Calculated properties

Tl2SiF6 (Fm-3m), neutral F vacancy, 36-atom cell; PBEsol; net spin magnetic moment per cell: 1 μ_B; maximum spin magnetic moment on a single atom: 0.046 μ_B
rhombohedral BiSbSeTe2 (No. 160); PBE+D3(BJ); E_f: -0.24 eV/atom
In2GaN3 (P3m1), Cd substituting for In (site 1 of 4), 6.25% Cd; PBE; lattice parameter along the a axis: 3.455 angstrom; lattice constant c: 17.02 angstrom; average distance from the impurity site to the 4 nearest atoms: 2.226 angstrom; per-atom volume change ΔV/V_0: 0.086 %
rhombohedral ordered In0.5Ga0.5Te (No. 166); PBEsol; lattice parameter along the a axis: 4.209 angstrom; lattice constant c: 20.83 angstrom; mass density: 6.855 g/cc; average nearest-neighbor distance: 2.963 angstrom; closest atom–atom distance: 2.938 angstrom
tetragonal ordered Hf0.5Zr0.5N (No. 123), neutral N monovacancy (next to 4 Hf and 2 Zr), 32-atom supercell at -0.8% equibiaxial strain parallel to (001), pure elements as reservoirs; PET-OMat-S (machine-learned potential); formation energy E_f: 3.41 eV
rhombohedral GeSb2Se4 (No. 160), sheet, 2 ML; LDA (remark: doubtful); E_vac − E_F: 4.76 eV
orthorhombic Sr2CrO4Cl (No. 57), neutral O monovacancy (site 2 of 2), supercell of 32 atoms; r2SCAN (remark: doubtful); maximum spin magnetic moment on a single atom: 1.869 μ_B
tetragonal K3TaNb2O9 (No. 99); PBEsol; lattice parameter along the a axis: 3.978 angstrom; lattice constant c: 12.08 angstrom
(100) tetragonal ordered Hf0.5Ti0.5O2 surface (No. 119), 5.9 Å thick layer; PBE; surface energy σ: 0.73 J m⁻²
(100) monoclinic PdNi surface (No. 12), 13.0 Å thick layer; PBE; surface energy σ: 1.53 J m⁻²
monoclinic SnSi11 (No. 5); GFN1-xTB (tight binding) (remark: doubtful: the gap is so narrow that the bands may be inverted); reciprocal of the direction-averaged inverse hole effective mass: 0.274 m_0
ordered PtGe0.5Si0.5, (100) film, approximately 7 Å in thickness, {110}-oriented in the parent tetragonal frame, tantalum in place of the outermost germanium; PBE; D(E) averaged from about 0.2 eV below to about 0.2 eV above E_F: 0.451 states/eV per atom
orthorhombic CuAlSnO4 (No. 74); PBEsol; maximum spin magnetic moment on a single atom: 0.103 μ_B
monoclinic ordered LiAl0.5In0.5W2O8 (No. 5); MS2 (remark: doubtful: it includes the strain energy of another functional's geometry); E_f: -2.27 eV/atom
monoclinic ordered GeS0.5Se0.25Te0.25 (No. 6); MS2; reciprocal of the direction-averaged inverse hole effective mass: 0.378 m_0
monoclinic ordered Si0.5Ge2.5N4 (No. 6), neutral Cu interstitial, 28 atoms per supercell, pure elements as reference; PBEsol; formation energy E_f: 3.26 eV
dyscrasite (Ag3Sb) (No. 25), Zn replacing Ag (site 2 of 3), biaxial ε_∥ = -0.5% on (001), 16.7% Zn; PBE+D4; D(E) averaged from about 0.4 eV below to about 0.4 eV above E_F: 0.278 states/eV per atom
(110) zinc blende Sn0.5Ge0.5 surface, slab thickness 4.3 Å, H-passivated; PBEsol; γ (relative to bulk and molecular H2): 0.412 J m⁻²
(0001) rhombohedral AuInSn surface (No. 166), 15.3 Å thick layer; SevenNet-l3i5 (machine-learned potential); surface energy σ: 0.26 J m⁻²
(111) cubic Mg2Ge surface, 14.7 Å thick layer; PBEsol; computed lowest direct band-gap energy E_dir: 0.808 eV; vs lab value: bulk Mg2Ge (antifluorite, Fm-3m): smallest direct gap 1.64 eV (E0 transition at k = 0, tentative assignment, electroreflectance)
WTiGe2 (Pmm2); optB86b-vdW; D(E) averaged from about 0.4 eV below to about 0.4 eV above E_F: 0.488 states/eV per atom
Li2TaNbO6 (Amm2), (010) surface, 6.6 Å film; PBEsol; CBM depth below vacuum: 3.86 eV
orthorhombic ordered Si0.5Ge0.5 (No. 51), neutral Si antisite on the Ge site, supercell of 32 atoms, under germanium-rich conditions; PW91 (remark: doubtful: it includes the strain energy of another functional's geometry); formation energy E_f: -0.08 eV
(0001) hexagonal LiHg3 surface (No. 194), 7.1 Å thick layer; WC (remark: doubtful: it includes the strain energy of another functional's geometry); surface energy σ: 0.47 J m⁻²